Calculated properties

r2SCAN run on tetragonal In2WO6 (space group P4_2/mnm, #136) finished: number of 2p electrons per oxygen atom in filled states = 4.9, VBM-referenced center of mass of the occupied O 2p partial DOS = -2.47 eV
r²SCAN+U run on triclinic Rb2CuCr4O14·2H2O (space group P-1, #2) finished: number of 2p electrons per oxygen atom in filled states = 4.7, VBM-referenced center of mass of the occupied O 2p partial DOS = -2.24 eV, number of 1s electrons per hydrogen atom in filled states = 0.3, VBM-referenced center of mass of the occupied H 1s partial DOS = -6.82 eV
r2SCAN run on cubic CuAu7 (space group Fm-3m, #225) finished: number of 3d electrons per copper atom in filled states = 9.8, Cu 3d-band center vs. EF (occupied states) = -2.22 eV, number of 5d electrons per gold atom in filled states = 9.8, Au 5d-band center vs. EF (occupied states) = -4.43 eV
r2SCAN run on hexagonal Yb2Fe12P7 (space group P-6, #174) finished: number of 5d electrons per ytterbium atom in filled states = 2.5, number of 4f electrons per ytterbium atom in filled states = 13.6, Yb 4f-band center vs. EF (occupied states) = -0.51 eV, number of 3d electrons per iron atom in filled states = 6.8, Fe 3d-band center vs. EF (occupied states) = -2.99 eV, number of 3p electrons per phosphorus atom in filled states = 3.9
r2SCAN run on monoclinic Y3Zr2TaN6 (space group C2/m, #12) finished: number of 4d electrons per yttrium atom in filled states = 1.7, Y 4d-band center vs. EF (occupied states) = -4.00 eV, number of 4d electrons per zirconium atom in filled states = 2.3, Zr 4d-band center vs. EF (occupied states) = -4.26 eV, number of 5d electrons per tantalum atom in filled states = 3.0, Ta 5d-band center vs. EF (occupied states) = -4.43 eV
r²SCAN+U run on monoclinic RbPuO4 (space group P2_1/c, #14) finished: number of 2p electrons per oxygen atom in filled states = 4.4, VBM-referenced center of mass of the occupied O 2p partial DOS = -2.13 eV
r2SCAN run on cubic V6CoSi (space group Pm-3, #200) finished: number of 3d electrons per vanadium atom in filled states = 4.0, V 3d-band center vs. EF (occupied states) = -1.85 eV, number of 3d electrons per cobalt atom in filled states = 7.8, Co 3d-band center vs. EF (occupied states) = -2.45 eV, number of 3p electrons per silicon atom in filled states = 3.2, Si 3p-band center vs. EF (occupied states) = -3.95 eV
r²SCAN+rVV10 run on monoclinic PtInTe4 (space group C2/m, #12) finished: number of 5d electrons per platinum atom in filled states = 8.9, Pt 5d-band center vs. EF (occupied states) = -4.10 eV, number of 5s electrons per indium atom in filled states = 1.2, In 5s-band center vs. EF (occupied states) = -5.93 eV, number of 5p electrons per indium atom in filled states = 1.9, number of 5s electrons per tellurium atom in filled states = 1.8
r²SCAN+U+rVV10 run on monoclinic CsWCl6 (space group C2/c, #15) finished: number of 5p electrons per cesium atom in filled states = 6.0, VBM-referenced center of mass of the occupied Cs 5p partial DOS = -6.66 eV, number of 5d electrons per tungsten atom in filled states = 4.1, number of 3p electrons per chlorine atom in filled states = 5.4, VBM-referenced center of mass of the occupied Cl 3p partial DOS = -2.47 eV
r²SCAN+rVV10 run on CrPSe3 (space group P-1) finished: number of 3d electrons per chromium atom in filled states = 4.8, VBM-referenced center of mass of the occupied Cr 3d partial DOS = -2.72 eV, number of 3p electrons per phosphorus atom in filled states = 3.0, number of 4p electrons per selenium atom in filled states = 4.4, VBM-referenced center of mass of the occupied Se 4p partial DOS = -3.65 eV
r2SCAN run on rhombohedral LaPdAgZn (space group R3m, #160) finished: number of 4d electrons per silver atom in filled states = 9.8, Ag 4d-band center vs. EF (occupied states) = -5.46 eV, number of 3d electrons per zinc atom in filled states = 10, Zn 3d-band center vs. EF (occupied states) = -7.49 eV
r²SCAN+U run on triclinic Na2Cu5Si4O14 (space group P-1, #2) finished: number of 3d electrons per copper atom in filled states = 9.2, VBM-referenced center of mass of the occupied Cu 3d partial DOS = -3.26 eV, number of 3p electrons per silicon atom in filled states = 0.9, VBM-referenced center of mass of the occupied Si 3p partial DOS = -4.49 eV, number of 2p electrons per oxygen atom in filled states = 5.2, VBM-referenced center of mass of the occupied O 2p partial DOS = -2.95 eV
r2SCAN run on tetragonal Bi2ScO4F (space group P4/mmm, #123) finished: number of 6s electrons per bismuth atom in filled states = 1.7, VBM-referenced center of mass of the occupied Bi 6s partial DOS = -8.19 eV, number of 6p electrons per bismuth atom in filled states = 1.4, VBM-referenced center of mass of the occupied Bi 6p partial DOS = -3.54 eV, number of 3d electrons per scandium atom in filled states = 1.1, VBM-referenced center of mass of the occupied Sc 3d partial DOS = -2.93 eV
r2SCAN run on Sr2Cu3ZnSb4 (space group P-4m2) finished: number of 3d electrons per copper atom in filled states = 9.8, Cu 3d-band center vs. EF (occupied states) = -3.31 eV, number of 3d electrons per zinc atom in filled states = 10, Zn 3d-band center vs. EF (occupied states) = -8.12 eV, number of 5s electrons per antimony atom in filled states = 1.8, Sb 5s-band center vs. EF (occupied states) = -9.85 eV
r2SCAN run on triclinic Na4Cr3UO14 (space group P-1, #2) finished: number of 2p electrons per oxygen atom in filled states = 4.7, VBM-referenced center of mass of the occupied O 2p partial DOS = -2.04 eV
r²SCAN+U+rVV10 run on triclinic CuSeO4·5H2O (space group P-1, #2) finished: number of 2p electrons per oxygen atom in filled states = 5.0, VBM-referenced center of mass of the occupied O 2p partial DOS = -3.32 eV
r2SCAN run on V2Fe2Co2GeSi (space group P-4m2) finished: number of 3d electrons per vanadium atom in filled states = 3.9, V 3d-band center vs. EF (occupied states) = -2.71 eV, number of 3d electrons per iron atom in filled states = 7.0, Fe 3d-band center vs. EF (occupied states) = -2.03 eV, number of 3d electrons per cobalt atom in filled states = 7.9, Co 3d-band center vs. EF (occupied states) = -2.47 eV
r²SCAN+rVV10 run on rhombohedral BaHgGa2Cl8 (space group R-3, #148) finished: number of 4p electrons per gallium atom in filled states = 1.5, number of 3p electrons per chlorine atom in filled states = 5.5, VBM-referenced center of mass of the occupied Cl 3p partial DOS = -3.49 eV
r2SCAN run on monoclinic La2Ga2Ge (space group C2/m, #12) finished: number of 4p electrons per gallium atom in filled states = 2.1, Ga 4p-band center vs. EF (occupied states) = -2.22 eV, number of 4s electrons per germanium atom in filled states = 1.2, Ge 4s-band center vs. EF (occupied states) = -8.84 eV, number of 4p electrons per germanium atom in filled states = 2.8, Ge 4p-band center vs. EF (occupied states) = -2.81 eV
r2SCAN run on trigonal PdPtAg (space group P3m1, #156) finished: number of 4d electrons per palladium atom in filled states = 9.3, Pd 4d-band center vs. EF (occupied states) = -2.25 eV, number of 5d electrons per platinum atom in filled states = 9.0, Pt 5d-band center vs. EF (occupied states) = -2.86 eV, number of 4d electrons per silver atom in filled states = 9.8, Ag 4d-band center vs. EF (occupied states) = -4.36 eV
r2SCAN run on tetragonal Ca2MgNi4Sb3 (space group P-4m2, #115) finished: number of 3d electrons per nickel atom in filled states = 9.1, Ni 3d-band center vs. EF (occupied states) = -1.75 eV, number of 5s electrons per antimony atom in filled states = 1.7, Sb 5s-band center vs. EF (occupied states) = -10.19 eV, number of 5p electrons per antimony atom in filled states = 4.2, Sb 5p-band center vs. EF (occupied states) = -3.68 eV
r²SCAN+U run on MgFe2AsO4 (space group C2/c) finished: number of 2p electrons per oxygen atom in filled states = 5.2, O 2p-band center vs. EF (occupied states) = -5.23 eV
r²SCAN+U run on trigonal BaFeIrO6 (space group P312, #149) finished: number of 2p electrons per oxygen atom in filled states = 4.9, O 2p-band center vs. EF (occupied states) = -3.31 eV
r2SCAN run on orthorhombic LuGa2 (space group Imma, #74) finished: number of 5d electrons per lutetium atom in filled states = 2.3, Lu 5d-band center vs. EF (occupied states) = -2.51 eV, number of 4f electrons per lutetium atom in filled states = 14, Lu 4f-band center vs. EF (occupied states) = -5.01 eV, number of 4s electrons per gallium atom in filled states = 1.0, Ga 4s-band center vs. EF (occupied states) = -7.01 eV
r2SCAN run on trigonal Y2HfRh3 (space group P-3m1, #164) finished: number of 4d electrons per yttrium atom in filled states = 2.1, Y 4d-band center vs. EF (occupied states) = -2.87 eV, number of 5d electrons per hafnium atom in filled states = 2.7, Hf 5d-band center vs. EF (occupied states) = -2.84 eV, number of 4d electrons per rhodium atom in filled states = 8.4, Rh 4d-band center vs. EF (occupied states) = -2.81 eV
r2SCAN run on rhombohedral K3CeAc3O8 (space group R-3m, #166) finished: number of 3p electrons per potassium atom in filled states = 5.9, VBM-referenced center of mass of the occupied K 3p partial DOS = -12.45 eV, number of 5d electrons per cerium atom in filled states = 1.5, VBM-referenced center of mass of the occupied Ce 5d partial DOS = -1.73 eV, number of 4f electrons per cerium atom in filled states = 0.9, VBM-referenced center of mass of the occupied Ce 4f partial DOS = -0.55 eV
r2SCAN run on tetragonal NiPt12In3 (space group P4/mmm, #123) finished: number of 5p electrons per indium atom in filled states = 2.1, In 5p-band center vs. EF (occupied states) = -4.78 eV
r2SCAN run on tetragonal MnAu6In2 (space group P4_2/mnm, #136) finished: number of 3d electrons per manganese atom in filled states = 5.5, Mn 3d-band center vs. EF (occupied states) = -3.66 eV, number of 5d electrons per gold atom in filled states = 9.7, Au 5d-band center vs. EF (occupied states) = -4.87 eV, number of 5s electrons per indium atom in filled states = 1.3, In 5s-band center vs. EF (occupied states) = -6.52 eV
r2SCAN run on Na2Cr2SnSe6 (space group C2/m) finished: number of 3d electrons per chromium atom in filled states = 4.7, VBM-referenced center of mass of the occupied Cr 3d partial DOS = -1.83 eV, number of 5s electrons per tin atom in filled states = 1.3, VBM-referenced center of mass of the occupied Sn 5s partial DOS = -7.60 eV, number of 5p electrons per tin atom in filled states = 2.0, number of 4p electrons per selenium atom in filled states = 4.7
r2SCAN run on rhombohedral CuAuSbTe (space group R-3m, #166) finished: number of 5p electrons per antimony atom in filled states = 3.2, Sb 5p-band center vs. EF (occupied states) = -3.25 eV, number of 5s electrons per tellurium atom in filled states = 1.9, Te 5s-band center vs. EF (occupied states) = -11.53 eV, number of 5p electrons per tellurium atom in filled states = 4.5, Te 5p-band center vs. EF (occupied states) = -3.11 eV
r²SCAN+U+rVV10 run on monoclinic WBr2Cl2 (space group C2/m, #12) finished: number of 5d electrons per tungsten atom in filled states = 4.3, number of 4p electrons per bromine atom in filled states = 5.2, VBM-referenced center of mass of the occupied Br 4p partial DOS = -3.14 eV, number of 3p electrons per chlorine atom in filled states = 5.4, VBM-referenced center of mass of the occupied Cl 3p partial DOS = -2.62 eV
r2SCAN run on orthorhombic RbLuZnO3 (space group Cmcm, #63) finished: number of 4p electrons per rubidium atom in filled states = 6.0, VBM-referenced center of mass of the occupied Rb 4p partial DOS = -9.97 eV, number of 5d electrons per lutetium atom in filled states = 1.3, VBM-referenced center of mass of the occupied Lu 5d partial DOS = -2.75 eV, number of 4f electrons per lutetium atom in filled states = 14, VBM-referenced center of mass of the occupied Lu 4f partial DOS = -1.92 eV